Simulation summary

Crystal; Symmetry; System; Method; Remark; Result
orthorhombic HfO2 (hafnium(IV) oxide); Pca2_1; Mg_Hf-Zr_Hf complex; HSE; -; "binding energy (positive if they attract) (Fermi level at mid-gap) 0.04 eV; binding energy (positive if they attract) (Fermi level at the conduction band's bottom) -0.37 eV"
alpha-trigermanium tetranitride; -; H_i, Δμ at the growth limit of lowest defect ΔHf; r²SCAN with HSE06 band edges; -; "formation energy with Fermi level at valence band top (charge +1) -1.19 eV; formation energy with Fermi level at valence band top (charge -1) 5.38 eV"
Sc0.75Dy0.25AlO3; Pnma; random alloy; r²SCAN; -; energy of formation -3.58 eV per atom
monoclinic Bi3InMo2O12; C2/c; (110) surface plane, O termination above O, Mo, half a plane of O, O, O, Bi and Bi; r²SCAN; -; outer atoms move out from slab middle (O) -0.21 Å
monoclinic SiS2 (silicon(IV) sulfide); P2_1/c; P_S, Wyckoff site 4e at 0.25, 0.14, 0.49, growth conditions giving the lowest defect formation energy; r²SCAN+rVV10 with HSE06 band edges; -; "formation energy with Fermi level at valence band top (charge +3) 0.65 eV; formation energy with Fermi level at valence band top (charge +2) 0.68 eV; formation energy with Fermi level at valence band top (charge +1) 0.19 eV; formation energy with Fermi level at valence band top (charge 0) 1.28 eV; formation energy with Fermi level at valence band top (charge -1) 3.52 eV"
orthorhombic SbO(AsO4); P2_12_12_1; neutral V_Sb, Sb-rich regime; r²SCAN; -; defect formation energy 10.90 eV
beta-Na2CuP2O7; -; (001) surface plane, half a plane of CuO2 termination above O, from the bulk band edges; r²SCAN; -; electron affinity 4.49 eV
Hf2TiN2; C2/m; -; r²SCAN; -; "states at Fermi level with spin-orbit coupling 0.37 per eV per atom; cohesive energy with spin-orbit coupling 6.87 eV/atom"
α-quartz SiO2; P3221; Mg on Si's site next to interstitial Cu; HSE; "Mg_Si–Cu_i(0) can rearrange into a lower defect; Mg_Si–Cu_i can rearrange into a lower defect"; binding energy (positive if they attract) (Fermi level at mid-gap) 3.03 eV
monoclinic Li5TaO5; C2/m; (001) surface plane, half a plane of Li termination above Li and O, from the bulk band edges; HSE; -; ionization potential 5.21 eV
orthorhombic perovskite EuNbO3; -; (110) surface plane, O termination above EuO; r²SCAN; -; work function 2.49 eV
ZnO0.067S0.933; P6_3mc; random solid solution; HSE; -; computed band gap 2.99 eV
orthorhombic Ca2Ru2O7; Ima2; (010) surface plane, half a plane of O termination above half a plane of Ca2Ru2, half a plane of O and O, from the bulk band edges; HSE; -; ionization potential 6.41 eV
orthorhombic CaV3Sb4; Fmmm; dilute Al impurity; r²SCAN; "it replaces Sb; with a chemical potential of -0.27 eV for the replaced atom"; heat of solution from its element -0.37 eV
tetragonal Ag2ZnGeTe4; I-4; (110) surface plane, Te termination above AgZn, from the bulk band edges; HSE; -; ionization potential 6.02 eV
rutile GeO2; P42/mnm; F on O's site next to F on O's site; PBE0; -; binding energy (positive if they attract) (F_O(+1) + F_O(+1) → F_O–F_O(+2)) -0.25 eV
tetragonal Sr2MgWO6 (strontium magnesium tungstate); I4/m; Al_Mg; r²SCAN with HSE06 band edges; further charges may be stable; emission width at 300 K (hole capture at charge 0) 0.66 eV
Y6IrO12; R-3; (0001) surface, ending in 3 O over 3 O and 3 Y; r²SCAN; -; moment within spheres of topmost atoms (Ir) 1.14 μB
AgZn3InS5; P1; Li on Zn's site, site 1a at 0.5 0.34 0.01, in the growth that favours it most; r²SCAN with HSE06 band edges; further charges may be stable; formation energy with Fermi level in mid gap 0.06 eV
orthorhombic AgBiSCl2; Cmcm; Ag_Bi; DD-RSH-CAM; further charges may be stable; "transition level above valence band (0/-1) 0.00 eV; transition level below conduction band (0/-1) 2.52 eV; transition level above valence band (-1/-2) 0.03 eV; transition level below conduction band (-1/-2) 2.49 eV"
orthorhombic calcium metastannate; -; Er_Ca, Δμ at the growth limit of lowest defect ΔHf; r²SCAN with HSE06 band edges; further charges may be stable; formation energy with Fermi level in mid gap -1.09 eV
monoclinic CuGeO3 (copper metagermanate); P2_1/c; (10-2) surface plane, O termination above CuGeO, from the bulk band edges; r²SCAN; -; electron affinity 5.50 eV
Cu2Ti3O8; C2/m; (111) surface, ending in O over CuTiO2; r²SCAN; -; outer atoms move out from slab middle (O) 0.03 Å
cubic Sc3ZnN; Pm-3m; (110) surface plane, half a plane of Sc termination above ScZnN; r²SCAN; -; work function 2.64 eV
NbFe4Ru; F-43m; (110) surface, ending in NbFe2Ru over 2 Fe; r²SCAN; -; work function 4.04 eV
Ca2Ti3O8; C2/m; Co on Ti's site, site 2a at 0 0 0; HSE; further charges may be stable; "transition level above valence band (+1/0) 0.60 eV; transition level below conduction band (+1/0) 3.81 eV; transition level above valence band (0/-1) 1.74 eV; transition level below conduction band (0/-1) 2.67 eV; transition level above valence band (-1/-2) 2.89 eV; transition level below conduction band (-1/-2) 1.53 eV"
X2-Y2SiO5; C2/c; O vacancy, site 8f at 0.09 0.5 0.14; DD-RSH-CAM; further charges may be stable; "transition level above valence band (+2/0) 5.08 eV; transition level below conduction band (+2/0) 3.17 eV; transition level above valence band (0/-1) 7.48 eV; transition level below conduction band (0/-1) 0.77 eV; transition level above valence band (-1/-2) 7.88 eV; transition level below conduction band (-1/-2) 0.37 eV"
H5As3O10; P-1; -; HSE; -; computed layer band gap 5.80 eV
rhombohedral ordered Ga0.8Al0.2Sb; R3m; Sb_Al; r²SCAN+rVV10 with HSE06 band edges; further charges may be stable; emission width at 300 K (electron capture at charge +2) 0.17 eV
orthorhombic CsSmMnSe3; Cmcm; (021) surface plane, half a plane of Sm termination above Se; r²SCAN+rVV10; 4f moments left out; moment within spheres of topmost atoms (Mn) 4.17 μB
AlN (aluminium nitride); -; Al vacancy (V_Al) diffusion, wurtzite, triply negative; HSE; not checked against measurements; migration barrier (one hop, over the second shortest distance, 3.11 Å) 2.17 eV
rhombohedral ZnPtF6; R-3; Pt_Zn; r²SCAN with HSE06 band edges; further charges may be stable; "zero phonon line (electron capture at charge +1) 2.28 eV; relaxation energy (electron capture at charge +1) 0.63 eV; mean phonon energy (electron capture at charge +1) 51 meV; lower bound on the Huang Rhys factor (electron capture at charge +1) 12.3; classical barrier to nonradiative capture (electron capture at charge +1) 1.08 eV; emission peak if radiative (electron capture at charge +1) 1.65 eV"